Calculated properties

With a mean-field microkinetic model on RPBE//rev-vdW-DF2 (worse than guessing on published processes), we obtain for thermal ALD of RuAl on Al-terminated RuAl(100) from RuCl4, then Al(CH3CH(CH2)CH3)3 (doses: 10 Pa for 2 s then 100 Pa for 10 s, with 5 s purges) (remark: this model missed its lab check; growth from the precursor alone may be false; no growth of RuAl; that may be false, as this functional puts deposition too far uphill; a gap in growth may be false, as a full layer can jam in the model) a net Al growth per cycle (300 °C) of -0.017 atoms/nm² and a net Ru growth per cycle (300 °C) of -0.013 atoms/nm².
Calculations on the reaction Ti-O + HCl → Ti-Cl + H-O of one molecule with one Ti-O bond in SrTiO3 in the amorphous state (single representative site, bond length 1.8 Å, nearest neighbors 4 O for the attacked Ti and 1 Ti and 3 Sr for the leaving O, whose other bonds lie at 109°, 114° and 124° to the breaking bond) with r²SCAN+rVV10 (remark: this method missed its lab check on reaction energies; a learned potential made the glass; other bonds change too; the search is unsure in glasses with a metal; the molecule falls apart with no barrier; the attacked bond doesn't fully break; includes a lasting rearrangement of the glass) yield a free energy of reaction (each gas at 1 bar, 25 °C) of 0.80 eV, a free energy of reaction (each gas at 1 bar, 400 °C) of 1.39 eV and a free energy of reaction (each gas at 1 bar, 900 °C) of 2.14 eV.
With r²SCAN+rVV10, we obtain for V_O near the a-HfO2/1L-MoS2 interface (2.1 Å into the amorphous HfO2 from interface 1, total charge +2, reaction: H in the O vacancy + H on a nearby anion → the vacancy + H2) (remark: one path at one site in one model; only H's modes are counted; not checked against measurements) a zero-point correction to the forward barrier (with hydrogen) of -0.127 eV, a zero-point correction to the forward barrier (with deuterium) of -0.090 eV, a zero-point correction to the reverse barrier (with hydrogen) of -0.086 eV, a zero-point correction to the reverse barrier (with deuterium) of -0.061 eV, a zero-point correction to the reaction energy (with hydrogen) of -0.042 eV and a zero-point correction to the reaction energy (with deuterium) of -0.029 eV.
Calculations on dissolved Rh in MoN [Pnma] (rich limits set by the pure elements or spontaneous vacancies, ignoring other compounds) with PBEsol on r²SCAN geometries (remark: the same calculation in r2SCAN missed its lab check; the perfect host can distort, which makes this less sure; this route is in doubt) yield an equilibrium activation energy of diffusion by Mo vacancies, from its most stable site (Mo-rich) of 3.80 eV and an equilibrium activation energy of diffusion by Mo vacancies, from its most stable site (N-rich) of 2.72 eV.
With r2SCAN, we obtain for Fe dopant on the Si sublattice at the C core of the 30° Shockley partial on the basal plane in CSi [#186] (4H polytype, Burgers vector 1/3⟨1-100⟩, line along ⟨11-20⟩, glide plane (0001), core structure: glide set, with its core atoms paired along the line, one defect per 12.3 Å of line) (remark: not checked against measurements; an electronic state is unsure) a transition level above the bulk valence band (0/-1, at the core) of 1.20 eV, a transition level above the bulk valence band (+1/0, in the bulk) of 0.52 eV and a transition level above the bulk valence band (0/-1, in the bulk) of 0.84 eV.
With r2SCAN, we obtain for interstitial H in non-crystalline Ga-Sn oxide of metal ratio Ga:Sn = 1:1 (-1 charge state, OH with O bonded to Sn×2 (2.05/2.15 Å), d(H···O) = 1.5 Å to the next O) (remark: a learned potential made the glass; this method's wavenumbers just missed their lab check) a harmonic O-H stretch wavenumber of 2737 cm-1, a O-H bond length of 1.015 Å and a Bader charge of H of 0.64 e.
Calculations on a Cl atom (bonded to Si, and to Hf of the surface) of intact adsorbed SiCl4 on amorphous HfO2 bearing 6.7 fluorine atoms per square nanometer (adsorbate coverage of 0.84 per nm²) with HSE06 ΔSCF on r²SCAN+rVV10 geometries (remark: its lab check passed, but had no case like this; one small patch, and a learned potential made the glass; the surface is metastable, as it has a lower form; at best metastable, as a reacted form is lower) yield a core-level Cl 2p3/2 binding energy (from the vacuum level of the adsorbate-free surface, calibrated to one measured line) of 206.69 eV.
With r²SCAN+rVV10, we obtain for the band of the umbrella of CH3 bonded to N (mixed with the antisymmetric deformation of CH3 bonded to Si and W; 2 modes per cell) at the reacting site after the step SiMe3(NMe2) → SiMe3* + NMe2* on clean (110) surface of tungsten (simulation cell of 1.1 nm²) (remark: not checked against measurements; the product may have lower forms) an infrared intensity (per cell, field normal to the surface) of 0.8 km/mol.
With RPBE//rev-vdW-DF2, we obtain for the reaction MoH2Cp2* + H* → MoH2(Cp)* + CpH* on Si-terminated Mo5Si3(110) (remark: the path may rise further; only an estimate, as no saddle converged) an activation barrier from the separately adsorbed reactants of 1.12 eV.
With r2SCAN, we obtain for a single oxygen vacancy co-decorated with H and F near the amorphous HfO2/amorphous SiO2 heterointerface (1.2 Å from interface 1 on the amorphous HfO2 side) (remark: one site in one model; a nearby site is lower; a lower state of another sort isn't counted; a lower structure may be missing; not checked against measurements) a binding energy (positive if bound) relative to a free H atom and a free F atom (charge +2 before and after) of 8.37 eV, a binding energy (positive if bound) relative to a free H atom and a free F atom (Fermi level at the VBM of amorphous HfO2) of 8.37 eV and a binding energy (positive if bound) relative to a free H atom and a free F atom (Fermi level at mid-gap of amorphous HfO2) of 8.37 eV.
With RPBE on r²SCAN geometries, we obtain for the recoil ejection of H2O from the surface of low-cristobalite SiO2(101) with 4.9 single silanol groups per nm², then 1.2 HCl per nm² added (H2O launched as a whole along the outward normal, its O having 1 bond to surface Si and lying 1.40 Å below the outermost atom, 1.63 nm² surface cell, T = 0 K) (remark: not checked against measurements) a frozen-atom removal energy (to take neutral H2O far away with every atom frozen) of 5.14 eV.
Calculations on the Al(Ir) defect in IrSi [#62] with PBEsol on r²SCAN geometries (remark: not checked against measurements) yield a solution energy (against bulk Al and bulk Ir) of 0.55 eV.
Calculations on Sb-doped GaAs (F-43m, 6.9×10²⁰ cm⁻³, 3.12% of As sites substituted) (neutral dopants arranged periodically, fixed undoped r2SCAN cell, without spin-orbit interaction) with TASK on r²SCAN geometries (remark: not checked against measurements) yield a dopant scattering potential for electrons (rms matrix element times cell volume, between states 0.96 Å⁻¹ apart and 0.42 eV from the band edge) of 62 eV Å³.
Calculations on the first transition state in the aqueous oxidation of the Si-Ge bond of SiH(GeH3)(OH)-GeH3 (a cluster model of SiGe) by H2O2 with HF (3 further explicit waters, etchant at 1 mol/L, its parts already together, multistep oxidation; at this point: Si-O forms and 5 H transfers) with B3LYP-D4/C-PCM yield a Si-Ge distance (bond to the leaving group) of 2.395 Å, a magnitude of the imaginary frequency of 166 cm-1, a Si-O distance (forming bond) of 2.081 Å and an angle between the forming bond and the bond to the leaving group of 90 degrees.
With binary-encounter-Bethe (BEB) theory on G0W0 levels//ωB97X-D3(BJ), we obtain for gaseous N2H2 (name: diazene) (remark: not checked against measurements) a total electron-impact ionization cross section at 12 eV of 0.164 Å², a total electron-impact ionization cross section at 15 eV of 0.464 Å², a total electron-impact ionization cross section at 20 eV of 1.27 Å², a total electron-impact ionization cross section at 30 eV of 2.60 Å², a total electron-impact ionization cross section at 50 eV of 3.88 Å² and a total electron-impact ionization cross section at 70 eV of 4.26 Å².
Calculations on the sublimation Er2(OtBu)2(C5H5)4(s) → Er2(OtBu)2(C5H5)4(g) (molecular crystal, sp. gr. P21/c, Z(primitive) = 2) with r²SCAN-D4//rev-vdW-DF2 (remark: the same calculation in rev-vdW-DF2 missed its lab check on differences between like compounds) yield a static sublimation energy (no vibrations) of 149.6 kJ/mol, a sublimation enthalpy at 298 K of 145.5 kJ/mol and a D4 dispersion part of the static sublimation energy of 98.5 kJ/mol.
With RPBE, we obtain for a Ga DB backed by three N atoms near the GaN(0001)/Al2SiO5 interface (0.9 Å into the GaN from interface 1, the Ga face, (0001), of GaN against Al2SiO5, total charge 0, reaction: among the atoms of Ga• + H2, a step that breaks H-H and forms Ga-H) (remark: one path at one site in one model; the end was held apart, and is no minimum; not checked against measurements) an energy of the final state relative to the neutral dangling bond alone and H2 in the gas of 1.95 eV.
Calculations on the etch step (*N)3Si(NH2) + HCl(g) → (*N)2SiCl(NH2) + *NH (HCl breaking the Si-N back bond) on β-Si3N4(10-10) with a mixed termination of 4.5 NH2 nm⁻² and 4.5 NH nm⁻² (in-plane cell area of 1.32 nm²) with HSE06-D3(BJ)//r²SCAN+rVV10 (remark: not checked against measurements; a proton is already shared or passed in the adsorbed state) yield an adsorption energy before reaction (negative if bound) of -1.57 eV.
With r²SCAN ΔSCF, we obtain for an O atom (of a hydroxyl; neighbours In at 2.22 Å (which has 5 O), In at 2.26 Å (5 O), In at 2.27 Å (6 O); H at 1.002 Å; 1.0 Å from the defect) at interstitial H (charge +1; as a hydroxyl; nearest metals In at 2.5 Å, In at 2.6 Å, In at 2.7 Å, In at 2.8 Å and Zn at 2.9 Å) in amorphous indium zinc oxide with an atomic In:Zn ratio of 5:1 (remark: a learned potential made the glass; without the cell's charged background, about 0.2 eV higher per unit of positive charge) a core-level O 1s binding-energy shift (relative to its element's mean in the defect-free film) of 1.34 eV.
With rev-vdW-DF2//r²SCAN+rVV10, we obtain for the reaction TaCl5 → TaCl4* + Cl* (dissociative adsorption) on bare TiN(100) (1.16 nm² cell) (remark: not checked against measurements) an adsorption energy before reaction (negative if bound) of -4.09 eV and a reaction energy (from the separated reactants to the product) of -4.02 eV.
With HSE06 (relaxed in HSE06) + transition-state theory with r²SCAN prefactors, we obtain for a V_O filled by one H in amorphous Ga-Zn-O, Ga:Zn = 1:5 (mean of the values at the individual sites) (remark: a learned potential made the glass; not checked against measurements) a log10 of the lowest-barrier hop's rate per second (charge +1, from H on metal to a hydroxyl, at 100 °C) of -4.2 and a log10 of the lowest-barrier hop's rate per second (charge +1, from H on metal to a hydroxyl, at 250 °C) of 0.7.
With harmonic transition-state theory on r²SCAN+rVV10//rev-vdW-DF2, we obtain for scission of surface-bound CHCHCCHC into surface-bound CHCHCCH and a carbon adatom on Rh(100) (remark: the same calculation in rev-vdW-DF2 missed its lab check on barriers) a log10 of the forward rate constant in s⁻¹ (200 °C) of 3.2, a log10 of the forward rate constant in s⁻¹ (300 °C) of 4.9, a log10 of the forward rate constant in s⁻¹ (400 °C) of 6.2 and a log10 of the backward rate constant in s⁻¹ (300 °C, per site at unit coverages) of -4.5.
With harmonic transition-state theory on rev-vdW-DF2, we obtain for the reaction Sc(Me-amd)Cp2* → Sc(cyclo[CCHCHCHCH])(Me-amd)(Cp)* + H* on Al/Sc-terminated Al3Sc(111) precovered with 2.5 CH3CH(CH2)CH3 per nm² (2.03 nm² cell, Me-amd: N,N'-dimethylacetamidinate) (remark: this method missed its lab check on clean surfaces' barriers; any barrier to entering the layer is left out; may be too fast, as any rise to the separated fragments isn't counted) a log10 of the reaction probability per collision from the gas (300 °C, if the layer doesn't block it) of -5.2.
With HISS, we obtain for a regular Si atom (as a self-trapping site) near the interface of SiO2 on Si3N4 (2.4 Å into the amorphous Si3N4 from interface 1, at a site bonded to 4 N, Fermi level at the VBM of amorphous Si3N4) (remark: one site in one model; not checked against measurements) a formation energy from the neutral site as built (charge 0) of 0.00 eV, a formation energy from the neutral site as built (charge -1) of 3.93 eV and a formation energy from the neutral site as built (charge -2) of 8.82 eV.
Calculations on a single nickel adatom at a close-packed step of Cu(100) with PBEsol yield an energy at the step's foot relative to the terrace of -0.531 eV.
With r2SCAN, we obtain for the (Mg(Ga) + N(P)) complex in zinc-blende GaP [#216] (charge -1, atom: N with 3 Ga at 2.00 Å and 1 Mg at 2.11 Å, part of the defect) a Bader charge of N (ground state) of -1.53 e.
With r2SCAN, we obtain for the Ga(i) defect in MoP [#187] a Bader charge of Ga of 0.16 e, a magnetic moment of Ga of 0 μB, a relaxation volume of 16.7 Å³, a shortest Ga-P distance of 2.16 Å and a shortest Ga-Mo distance of 2.52 Å.
With r²SCAN-D4/SMD//B3LYP-D4, we obtain for aqueous F⁻ attack on cluster-modeled low-k organosilicate (Si(CH3)(OH)2-OSiH3) with Si-O bond rupture (4 extra explicit H2O, [etchant] = 1 M, associative pathway) (remark: this method missed its lab check) a Gibbs energy barrier at 25 °C (largest rise from the reactants or any minimum reached first) of 53.8 kJ/mol and a log10 of the Eyring rate per bond in s⁻¹ (25 °C, 1 mol/L of etchant) of 3.4.
With r2SCAN, we obtain for W substituting for Si at the coincidence interface of Si-terminated CoSi2(111) with N-terminated WC-type TaN(0001) (substituting on the most compressed Si site, one solute atom per 0.86 nm², matched at 7:12 surface cells, rotated by 10.9°, TaN strained by -2.2% and -2.2%) (remark: not checked against measurements; an idealized interface, with no sites tried inside the TaN; a lower structure may exist; the clean interface may be only metastable) a segregation energy from a substitutional site in bulk CoSi2 (negative if bound) of -0.84 eV.
With r²SCAN on HSE06 geometries, we obtain for the Os(Ga) defect in zinc-blende AsGa (charge 0, spin 1/2, about C3v symmetry, nucleus: Os with 4 As at 2.38 to 2.40 Å, part of the defect and with the most spin) (remark: transition-metal guests' couplings missed their lab check; sensitive to the k-mesh; the orbital term is left out, and may be large; the isotropic part lacks core polarization; in a test radical the isotropic part was over 25% off the all-electron value) an axial ¹⁸⁹Os hyperfine coupling b (A∥ = a + 2b) of 72.6 MHz.
With r²SCAN ΔSCF on r²SCAN+rVV10 geometries, we obtain for a surface In atom (bonded to 5 O, and to Cl of the adsorbate; 0.9 Å below the adsorbate-free surface's top heavy atom; one of 2 alike) beside reacted HCl (split into Cl (on In) and H (on O)) on bare (111) surface of cubic bixbyite In2O3 (adsorbate coverage of 0.56 per nm²) (remark: its lab check passed, but had no case like this; other products may be lower) a core-level In 3d5/2 binding-energy shift (relative to the substrate's own line) of 0.24 eV, an initial-state part of the In 3d5/2 shift (relative to the substrate's own line) of 0.09 eV and a final-state (screening) part of the In 3d5/2 shift (relative to the substrate's own line) of 0.15 eV.
With HSE06, we obtain for the Ag(i) defect in α-Al2O3 [#167] (charge 0, spin 1/2, about C3 symmetry, nucleus: Ag with 2 Al at 2.17 to 2.41 Å and 6 O at 2.22 to 2.27 Å, part of the defect, 2.17 Å from the atom with the most spin) (remark: transition-metal guests' couplings missed their lab check; this charge is never the stable one) an axial ¹⁰⁷Ag hyperfine coupling b (A∥ = a + 2b) of -21.7 MHz.